compound, case, functional, remark, result
sublimation Cd2(S2CNEt2)4(s) → Cd2(S2CNEt2)4(g), "molecular crystal, space group P21/c, 2 formula units per primitive cell", r²SCAN+rVV10//rev-vdW-DF2, the same calculation in rev-vdW-DF2 missed its lab check on differences between like compounds, E_sub (no ZPE or thermal corrections) 257.0 kJ/mol; enthalpy of sublimation at 298 K 253.4 kJ/mol
solid Cu(C10H19N2)2 (C10H19N2 has SMILES C[N-]C(C)=CC(C)=NCC(C)C), "molecular crystal, space group C2/c, 2 formula units per primitive cell", rev-vdW-DF2, this method missed its lab check on differences between like compounds; this functional's sublimation energies depend on the pseudopotentials, E_sub (no ZPE or thermal corrections) 136.1 kJ/mol; estimated sublimation enthalpy ΔH_sub at 298 K (static ΔE_sub − 2RT) 131.1 kJ/mol; ΔE (crystal → unrelaxed gas-phase molecules) 149.6 kJ/mol; negative of the monomer deformation energy in the crystal (−E_def) -13.5 kJ/mol
solid W(C4H6)(CO)4 (C4H6 has SMILES C=CC=C), "molecular crystal, space group P-1, 2 formula units per primitive cell, hypothetical packing copied from the Cr analogue", PBE0-D4//rev-vdW-DF2, the same calculation in rev-vdW-DF2 missed its lab check on differences between like compounds, E_sub (no ZPE or thermal corrections) 82.9 kJ/mol; enthalpy of sublimation at 298 K 77.4 kJ/mol; D4 dispersion correction to the static sublimation energy 81.9 kJ/mol
solid C8H20GeN2O2 (SMILES CN(C)CC[O][Ge][O]CCN(C)C), "molecular crystal, space group P212121, 8 formula units per primitive cell", r²SCAN+rVV10//rev-vdW-DF2, the same calculation in rev-vdW-DF2 missed its lab check on differences between like compounds, E_sub (no ZPE or thermal corrections) 102.1 kJ/mol; estimated sublimation enthalpy ΔH_sub at 298 K (static ΔE_sub − 2RT) 97.2 kJ/mol
solid Sn(tBu)2(OAc)2, "molecular crystal, space group P21/c, 4 formula units per primitive cell", r²SCAN-D4//rev-vdW-DF2, the same calculation in rev-vdW-DF2 missed its lab check on differences between like compounds, E_sub (no ZPE or thermal corrections) 101.7 kJ/mol; estimated sublimation enthalpy ΔH_sub at 298 K (static ΔE_sub − 2RT) 96.8 kJ/mol; D4 dispersion correction to the static sublimation energy 63.6 kJ/mol
sublimation 1/2 Al2(OSiMe3)2Cl4(s) → AlC3Cl2H9OSi(g), "molecular crystal, space group P21/c, 2 formula units per primitive cell", PBE0-D4//rev-vdW-DF2, the same calculation in rev-vdW-DF2 missed its lab check on differences between like compounds, E_sub (no ZPE or thermal corrections) 202.8 kJ/mol; enthalpy of sublimation at 298 K 196.6 kJ/mol
the sublimation Rh4F20(s) → Rh4F20(g), "molecular crystal, space group P21/c, 2 formula units per primitive cell", rev-vdW-DF2, this method missed its lab check on differences between like compounds; a free molecule has an imaginary mode; a free molecule's electronic state is unsure; this functional's sublimation energies depend on the pseudopotentials, E_sub (no ZPE or thermal corrections) 115.0 kJ/mol; enthalpy of sublimation at 298 K 110.4 kJ/mol; ΔE (crystal → unrelaxed gas-phase molecules) 116.4 kJ/mol; negative of the monomer deformation energy in the crystal (−E_def) -1.4 kJ/mol
solid Tm(C2H12B2N)3(thf) (C2H12B2N has SMILES [BH3-][N+]([BH3-])(C)C), "molecular crystal, space group P21/c, 4 formula units per primitive cell", PBE0-D4//rev-vdW-DF2, the same calculation in rev-vdW-DF2 missed its lab check on differences between like compounds, E_sub (no ZPE or thermal corrections) 127.5 kJ/mol; estimated sublimation enthalpy ΔH_sub at 298 K (static ΔE_sub − 2RT) 122.6 kJ/mol; D4 dispersion correction to the static sublimation energy 131.9 kJ/mol
the sublimation 1/2 Hf2(dmap)2(OiPr)6(s) → HfC14H33NO4(g), "molecular crystal, space group P-1, 2 formula units per primitive cell, hypothetical packing copied from the Zr analogue, an ordered model of a disordered crystal", r²SCAN-D4//rev-vdW-DF2, the same calculation in rev-vdW-DF2 missed its lab check on differences between like compounds, E_sub (no ZPE or thermal corrections) 155.1 kJ/mol; estimated sublimation enthalpy ΔH_sub at 298 K (static ΔE_sub − 2RT) 150.2 kJ/mol
solid Cu4(C9H18N3)2(hmds)2 (C9H18N3 has SMILES CCN(CC)C(=[N-])N1CCCC1), "molecular crystal, space group P-1, 1 formula unit per primitive cell", rev-vdW-DF2, this method missed its lab check on differences between like compounds; this functional's sublimation energies depend on the pseudopotentials, E_sub (no ZPE or thermal corrections) 227.9 kJ/mol; estimated sublimation enthalpy ΔH_sub at 298 K (static ΔE_sub − 2RT) 222.9 kJ/mol; ΔE (crystal → unrelaxed gas-phase molecules) 238.5 kJ/mol; negative of the monomer deformation energy in the crystal (−E_def) -10.7 kJ/mol
solid In(C9H15N2)(Me)2 (C9H15N2 has SMILES CC(C)(C)NCc1ccc[n-]1), "molecular crystal, space group P21/c, 4 formula units per primitive cell, hypothetical packing copied from the Al analogue", rev-vdW-DF2, "this method missed its lab check on differences between like compounds; the real compound may be bridged, and far less volatile; this functional's sublimation energies depend on the pseudopotentials", E_sub (no ZPE or thermal corrections) 116.1 kJ/mol; estimated sublimation enthalpy ΔH_sub at 298 K (static ΔE_sub − 2RT) 111.2 kJ/mol; ΔE (crystal → unrelaxed gas-phase molecules) 127.1 kJ/mol; negative of the monomer deformation energy in the crystal (−E_def) -11.0 kJ/mol
sublimation Ga2(C7H10NO)2(Me)4(s) → Ga2(C7H10NO)2(Me)4(g) (C7H10NO has SMILES [O-]N=C1CC2CCC1C2), "molecular crystal, space group C2/c, 2 formula units per primitive cell", r²SCAN+rVV10//rev-vdW-DF2, the same calculation in rev-vdW-DF2 missed its lab check on differences between like compounds, E_sub (no ZPE or thermal corrections) 156.3 kJ/mol; estimated sublimation enthalpy ΔH_sub at 298 K (static ΔE_sub − 2RT) 151.3 kJ/mol
solid C8H18Si2 (SMILES C[Si](C)(C)C#C[Si](C)(C)C), "molecular crystal, space group P21/c, 2 formula units per primitive cell", rev-vdW-DF2, this method missed its lab check on differences between like compounds; this functional's sublimation energies depend on the pseudopotentials, E_sub (no ZPE or thermal corrections) 82.6 kJ/mol; enthalpy of sublimation at 298 K 76.6 kJ/mol; ΔE (crystal → unrelaxed gas-phase molecules) 84.1 kJ/mol; negative of the monomer deformation energy in the crystal (−E_def) -1.6 kJ/mol
solid Ga(py)Br3, "molecular crystal, space group P21/c, 4 formula units per primitive cell", rev-vdW-DF2, this method missed its lab check on differences between like compounds; this functional's sublimation energies depend on the pseudopotentials, E_sub (no ZPE or thermal corrections) 114.5 kJ/mol; estimated sublimation enthalpy ΔH_sub at 298 K (static ΔE_sub − 2RT) 109.6 kJ/mol; ΔE (crystal → unrelaxed gas-phase molecules) 121.7 kJ/mol; negative of the monomer deformation energy in the crystal (−E_def) -7.1 kJ/mol
solid Zr(C5H5)2(CH3Se)2 (CH3Se has SMILES C[Se-]), "molecular crystal, space group P41212, 4 formula units per primitive cell, hypothetical packing copied from the Hf analogue", PBE0-D4//rev-vdW-DF2, the same calculation in rev-vdW-DF2 missed its lab check on differences between like compounds, E_sub (no ZPE or thermal corrections) 115.0 kJ/mol; estimated sublimation enthalpy ΔH_sub at 298 K (static ΔE_sub − 2RT) 110.0 kJ/mol; D4 dispersion correction to the static sublimation energy 106.4 kJ/mol
solid C8H12GeO8 (SMILES CC(=O)[O][Ge]([O]C(C)=O)([O]C(C)=O)[O]C(C)=O), "molecular crystal, space group P-421c, 2 formula units per primitive cell, hypothetical packing copied from the Si analogue", rev-vdW-DF2, this method missed its lab check on differences between like compounds; this functional's sublimation energies depend on the pseudopotentials, E_sub (no ZPE or thermal corrections) 119.4 kJ/mol; enthalpy of sublimation at 298 K 113.7 kJ/mol; ΔE (crystal → unrelaxed gas-phase molecules) 136.5 kJ/mol; negative of the monomer deformation energy in the crystal (−E_def) -17.1 kJ/mol
solid Hf(C14H20NSi2)(NMe2) (C14H20NSi2 has SMILES C[Si](C)([N-][Si](C)(C)[c-]1cccc1)[c-]1cccc1), "molecular crystal, space group P21/c, 4 formula units per primitive cell, hypothetical packing copied from the Zr analogue", r²SCAN-D4//rev-vdW-DF2, the same calculation in rev-vdW-DF2 missed its lab check on differences between like compounds, E_sub (no ZPE or thermal corrections) 104.9 kJ/mol; estimated sublimation enthalpy ΔH_sub at 298 K (static ΔE_sub − 2RT) 100.0 kJ/mol; D4 dispersion correction to the static sublimation energy 72.2 kJ/mol
SbF3(s), "molecular crystal, space group Ama2, 2 formula units per primitive cell", r²SCAN-D4//rev-vdW-DF2, "the same calculation in rev-vdW-DF2 missed its lab check on differences between like compounds; the crystal's bond lengths may be wrong, to judge by measurements", E_sub (no ZPE or thermal corrections) 116.0 kJ/mol; enthalpy of sublimation at 298 K 112.5 kJ/mol; D4 dispersion correction to the static sublimation energy 20.8 kJ/mol
sublimation Ti2(C6H12O2)2(dmae)4(s) → Ti2(C6H12O2)2(dmae)4(g) (C6H12O2 has SMILES CC(C)([O-])C(C)(C)[O-]), "molecular crystal, space group P-1, 1 formula unit per primitive cell", rev-vdW-DF2, this method missed its lab check on differences between like compounds; this functional's sublimation energies depend on the pseudopotentials, E_sub (no ZPE or thermal corrections) 178.7 kJ/mol; estimated sublimation enthalpy ΔH_sub at 298 K (static ΔE_sub − 2RT) 173.7 kJ/mol; ΔE (crystal → unrelaxed gas-phase molecules) 182.9 kJ/mol; negative of the monomer deformation energy in the crystal (−E_def) -4.2 kJ/mol
solid Sc(C5H7O3)3 (C5H7O3 has SMILES COC(=O)C=C(C)[O-]), "molecular crystal, space group P-1, 2 formula units per primitive cell, hypothetical packing copied from the Al analogue", rev-vdW-DF2, this method missed its lab check on differences between like compounds; this functional's sublimation energies depend on the pseudopotentials, E_sub (no ZPE or thermal corrections) 136.8 kJ/mol; estimated sublimation enthalpy ΔH_sub at 298 K (static ΔE_sub − 2RT) 131.9 kJ/mol; ΔE (crystal → unrelaxed gas-phase molecules) 146.8 kJ/mol; negative of the monomer deformation energy in the crystal (−E_def) -9.9 kJ/mol
solid Pr(C5HMe4)3 (C5HMe4 has SMILES Cc1c(C)c(C)[cH-]c1C), "molecular crystal, space group R-3, 2 formula units per primitive cell", r²SCAN+rVV10//rev-vdW-DF2, the same calculation in rev-vdW-DF2 missed its lab check on differences between like compounds, E_sub (no ZPE or thermal corrections) 160.3 kJ/mol; enthalpy of sublimation at 298 K 156.0 kJ/mol
solid Al(thf)Br3, "molecular crystal, space group P21, an ordered model of a disordered crystal", PBE0-D4//rev-vdW-DF2, the same calculation in rev-vdW-DF2 missed its lab check on differences between like compounds, E_sub (no ZPE or thermal corrections) 103.1 kJ/mol; enthalpy of sublimation at 298 K 99.1 kJ/mol; D4 dispersion correction to the static sublimation energy 82.0 kJ/mol
solid Rh(C5H4NO2)(CO)2 (C5H4NO2 has SMILES O=c1ccccn1[O-]), "molecular crystal, space group P21/c, 4 formula units per primitive cell", rev-vdW-DF2, this method missed its lab check on differences between like compounds; this functional's sublimation energies depend on the pseudopotentials, E_sub (no ZPE or thermal corrections) 104.0 kJ/mol; estimated sublimation enthalpy ΔH_sub at 298 K (static ΔE_sub − 2RT) 99.1 kJ/mol; ΔE (crystal → unrelaxed gas-phase molecules) 106.5 kJ/mol; negative of the monomer deformation energy in the crystal (−E_def) -2.5 kJ/mol
solid Co(C8H17N4)2 (C8H17N4 has SMILES CN(C)N=CC=N[N-]C(C)(C)C), "molecular crystal, space group P-1, 2 formula units per primitive cell", r²SCAN-D4//rev-vdW-DF2, the same calculation in rev-vdW-DF2 missed its lab check on differences between like compounds, E_sub (no ZPE or thermal corrections) 123.9 kJ/mol; estimated sublimation enthalpy ΔH_sub at 298 K (static ΔE_sub − 2RT) 118.9 kJ/mol; D4 dispersion correction to the static sublimation energy 82.0 kJ/mol